First-principles data

La13Au2 (space group P-1), 197Au Mössbauer spectrum; r2SCAN meta-GGA; quadrupole splitting (Au) 0.86 mm/s; field gradient Vzz (Au) 7.83 ×10²¹ V/m²; field gradient's asymmetry (Au) 0.43
LaScIrO6 (space group P-31c), 193Ir Mössbauer spectrum; r2SCAN meta-GGA; quadrupole splitting (Ir) -0.08 mm/s; field gradient Vzz (Ir) -0.50 ×10²¹ V/m²; field gradient's asymmetry (Ir) 0.42
Fe$_{2}$Ir (space group C2/m), 193Ir Mössbauer spectrum; r2SCAN meta-GGA; quadrupole splitting (Ir) 0.30 mm/s; field gradient Vzz (Ir) 1.78 ×10²¹ V/m²; field gradient's asymmetry (Ir) 0.74
Ni$_{2}$IrZn$_{4}$ (space group I4/mmm), 193Ir Mössbauer spectrum; r2SCAN meta-GGA; quadrupole splitting (Ir) 1.70 mm/s; field gradient Vzz (Ir) 11.0 ×10²¹ V/m²; field gradient's asymmetry (Ir) 0.00
Mn$_{2}$Co$_{2}$Ir$_{2}$AlSi (space group P$\bar{4}$m2), 193Ir Mössbauer spectrum; r2SCAN meta-GGA; quadrupole splitting (Ir) -0.32 mm/s; field gradient Vzz (Ir) -1.85 ×10²¹ V/m²; field gradient's asymmetry (Ir) 0.94
La$_{5}$IrSi$_{2}$ (space group Pnma), 193Ir Mössbauer spectrum; r2SCAN meta-GGA; quadrupole splitting (Ir) 5.66 mm/s; field gradient Vzz (Ir) 34.1 ×10²¹ V/m²; field gradient's asymmetry (Ir) 0.69
Na2AuSb2 (space group C2/m), 197Au Mössbauer spectrum; r²SCAN+rVV10; quadrupole splitting (Au) 2.04 mm/s; field gradient Vzz (Au) 17.8 ×10²¹ V/m²; field gradient's asymmetry (Au) 0.71
NbNiIrAl (space group I$\bar{4}$m2), 193Ir Mössbauer spectrum; r2SCAN meta-GGA; quadrupole splitting (Ir) -1.10 mm/s; field gradient Vzz (Ir) -7.15 ×10²¹ V/m²; field gradient's asymmetry (Ir) 0.00
LiBaAuSe2 (space group Cmme), 197Au Mössbauer spectrum; r²SCAN+rVV10; quadrupole splitting (Au) -4.91 mm/s; field gradient Vzz (Au) -42.4 ×10²¹ V/m²; field gradient's asymmetry (Au) 0.75
Ti$_{3}$Mn$_{2}$Ir (space group P4/mmm), 193Ir Mössbauer spectrum; r2SCAN meta-GGA; quadrupole splitting (Ir) -1.63 mm/s; field gradient Vzz (Ir) -10.6 ×10²¹ V/m²; field gradient's asymmetry (Ir) 0.00
Ti$_{2}$AuZn (space group P4/mmm), 197Au Mössbauer spectrum; r2SCAN meta-GGA; quadrupole splitting (Au) -2.64 mm/s; field gradient Vzz (Au) -24.9 ×10²¹ V/m²; field gradient's asymmetry (Au) 0.00
Cs$_{3}$AuCl$_{2}$ (space group Immm), 197Au Mössbauer spectrum; r²SCAN+rVV10; quadrupole splitting (Au) 0.09 mm/s; field gradient Vzz (Au) 0.84 ×10²¹ V/m²; field gradient's asymmetry (Au) 0.50
Co$_{4}$Ni$_{15}$Ir (space group P4/mmm), 193Ir Mössbauer spectrum; r2SCAN meta-GGA; quadrupole splitting (Ir) -0.60 mm/s; field gradient Vzz (Ir) -3.88 ×10²¹ V/m²; field gradient's asymmetry (Ir) 0.00
Rb$_{3}$AuI$_{2}$ (space group Immm), 197Au Mössbauer spectrum; r²SCAN+rVV10; quadrupole splitting (Au) 0.12 mm/s; field gradient Vzz (Au) 1.13 ×10²¹ V/m²; field gradient's asymmetry (Au) 0.19
Ti$_{3}$CrIr$_{2}$ (space group Cmmm), 193Ir Mössbauer spectrum; r2SCAN meta-GGA; quadrupole splitting (Ir) 2.19 mm/s; field gradient Vzz (Ir) 14.2 ×10²¹ V/m²; field gradient's asymmetry (Ir) 0.08
Y$_{5}$Ir$_{2}$Au (space group I4/mcm), 197Au Mössbauer spectrum; r2SCAN meta-GGA; quadrupole splitting (Au) -0.09 mm/s; field gradient Vzz (Au) -0.84 ×10²¹ V/m²; field gradient's asymmetry (Au) 0.00
LaIr$_{3}$Si$_{7}$ (space group R$\bar{3}$c), 193Ir Mössbauer spectrum; r2SCAN meta-GGA; quadrupole splitting (Ir) -2.32 mm/s; field gradient Vzz (Ir) -13.9 ×10²¹ V/m²; field gradient's asymmetry (Ir) 0.71
Pd$_{2}$AuF$_{6}$ (space group C2/m), 197Au Mössbauer spectrum; r²SCAN+rVV10; quadrupole splitting (Au) 0.42 mm/s; field gradient Vzz (Au) 3.56 ×10²¹ V/m²; field gradient's asymmetry (Au) 0.87
CaAuGa$_{2}$Al (space group Imm2), 197Au Mössbauer spectrum; r2SCAN meta-GGA; quadrupole splitting (Au) -1.95 mm/s; field gradient Vzz (Au) -18.4 ×10²¹ V/m²; field gradient's asymmetry (Au) 0.03
Pt$_{2}$AuBi$_{8}$ (space group C2/m), 197Au Mössbauer spectrum; r²SCAN+rVV10; quadrupole splitting (Au) -2.36 mm/s; field gradient Vzz (Au) -22.0 ×10²¹ V/m²; field gradient's asymmetry (Au) 0.26
Pt$_{3}$AuZn$_{8}$ (space group I4/mmm), 197Au Mössbauer spectrum; r2SCAN meta-GGA; quadrupole splitting (Au) -0.10 mm/s; field gradient Vzz (Au) -0.98 ×10²¹ V/m²; field gradient's asymmetry (Au) 0.00
Zr2Rh4Ir2B (space group I4/mmm), 193Ir Mössbauer spectrum; r2SCAN meta-GGA; quadrupole splitting (Ir) -1.81 mm/s; field gradient Vzz (Ir) -11.7 ×10²¹ V/m²; field gradient's asymmetry (Ir) 0.00
Nb$_{14}$FeIr (space group P4/mmm), 193Ir Mössbauer spectrum; r2SCAN meta-GGA; quadrupole splitting (Ir) 0.38 mm/s; field gradient Vzz (Ir) 2.47 ×10²¹ V/m²; field gradient's asymmetry (Ir) 0.00
CoIr (space group P$\bar{6}$m2), 193Ir Mössbauer spectrum; r2SCAN meta-GGA; quadrupole splitting (Ir) -0.07 mm/s; field gradient Vzz (Ir) -0.45 ×10²¹ V/m²; field gradient's asymmetry (Ir) 0.00